Calculated properties

When polar o-ZrO2 with 3.12% of the cations replaced by Ca and 1.56% of the O sites left vacant as compensation ((111)-oriented film at -2% epitaxial strain, biaxial, one Zr31CaO63 special quasirandom structure, uniform switching in which polar layers become spacers and vice versa) is calculated with r2SCAN (remark: the same calculation in r2SCAN+rVV10 missed its lab check; real films switch at far lower fields), the intrinsic Ec from the steepest slope of the path (forward) is 6.9 MV/cm and the Ec,int from the path's maximum slope, backward direction is 3.9 MV/cm. When indium-doped wurtzite Al0.75Sc0.25N (2.08% of cation sites) (stress-free, Al35Sc12InN48 SQS supercell, one configuration) is calculated with HSE06, the longitudinal bulk acoustic wave velocity along the c axis, open circuit is 9.24 km/s. When the reaction HF(g) → F(surface) + 1/2 H2(g) on F-adsorbed Si(100) (θ = 8.5 F/nm², clean starting surface: p(2×2), buckled dimers) (1.18 nm² slab cell) is calculated with RPBE//r2SCAN+rVV10 (remark: r2SCAN+rVV10 missed its lab check on metals; a rebuilt layer, which a real surface needn't reach), the ΔEr averaged over coverage from 0 to this value is -1.53 eV. We ran r2SCAN+rVV10//rev-vdW-DF2 on the reaction Ir(CH3C(O)CHC(CH2)O)(acac)* → Ir(acac)* + CH3C(O)CHC(CH2)O* on Si-terminated IrSi(011) (axes b < a < c) (acac: acetylacetonate) (remark: this method puts whole depositions too far uphill) and found that its ΔE of reaction with adsorbates at infinite separation is -0.78 eV. We ran r2SCAN on Pb at the Σ7 (321)[-111] symmetric tilt grain boundary in fcc Au (one solute atom per 0.95 nm²) (remark: only its sign was checked against measurements) and found that its ΔW_sep per solute atom (Rice-Wang), solute at the most stable site of either fracture surface, negative for embrittlement is -1.00 eV and its Δ(2γ_int), solute at its most stable site on either fracture surface is -0.17 J m-2. We ran HSE06 on Vac_Ge in rutile germanium oxide (charge 0, spin 1, about Cs symmetry, nucleus: O with 2 Ge at 1.73 to 1.77 Å, 2.49 Å from the atom with the most spin) (remark: a lower, rearranged state exists; the state is in doubt; the ground state is unsure) and found that its smallest-magnitude principal value of the ¹⁷O hyperfine tensor is -2.05 MHz, its ¹⁷O A-tensor eigenvalue of intermediate magnitude is 3.33 MHz, its largest-magnitude principal value of the ¹⁷O hyperfine tensor is 4.13 MHz and its core-polarisation term of the isotropic ¹⁷O HFCC is 1.61 MHz. When the gas-phase dissociative electron attachment e⁻ + nBu → 1-C4H8 + H⁻ (parent molecule: butyl radical) is calculated with CCSD(T)//ωB97X-D3(BJ) (remark: not checked against measurements), the 0 K thermochemical limit for the reaction is 0.67 eV. We ran HSE06 on r2SCAN geometries on a Ga atom (bonded to 5 O; to 4 O without the defect; 2.88 Å from the defect) at interstitial H (charge -1; as a hydroxyl; nearest metals Ga at 2.3 Å, Ga at 2.4 Å, Ga at 2.4 Å, Ga at 2.9 Å and Ga at 3.0 Å) in amorphous gallium-zinc oxide (5:1 Ga:Zn) (remark: such values missed their lab check; a learned potential made the glass; metals trap two of the electrons, and in HSE06 such forms are almost never as stable as charge +1) and found that its ⁷¹Ga quadrupole coupling constant (C_Q) is -8.7 MHz. We ran r2SCAN + T-matrix and Boltzmann transport on Fe on Ga's site in wurtzite GaN (P63mc) (charge +1, 4 unpaired electrons, no free-carrier scattering, 1e20 defects/cm³, averaged over directions) (remark: this method missed its lab check on dopants that give free carriers; the defect's scattering is probably a little low; leaves out scattering by the defect's spin or reorientation; sensitive to a small gap between the defect's levels) and found that its κL (300 K, defect IFC perturbation only) is 136 W/mK. We ran RPBE on rescaled r2SCAN geometries on a free-standing 0.8 nm diameter [110] nanowire of tetragonal copper dialuminide (CuAl2) (I4/mcm) (modeled as a periodic Al20Cu10 cell of 30 atoms) and found that its g(EF), electronic density of states per atom at the Fermi level is 0.563 states/(eV atom). When the electron-induced fragmentation of a free SiH2(NiPr2) molecule into SiH2 + NiPr2⁺ + 2e⁻ with the ion in a rearranged structure is calculated with B2GP-PLYP-D3(BJ)//ωB97X-D3(BJ) (remark: not checked against measurements), the 0 K thermochemical limit for the reaction is 8.05 eV. When the band of the bend of NH bonded to three Al (the highest in wavenumber of 3 such; one mode per cell) at the reacting site after the step N-H* + HfCl4 → N-HfCl3* + HCl on AlN(10-10) passivated with one NH2 group on every outermost Al and one H atom on every outermost N (0.9 nm² per periodic cell) is calculated with HSE06-D3(BJ) (remark: the product may have lower forms), the harmonic frequency is 1100 cm^-1.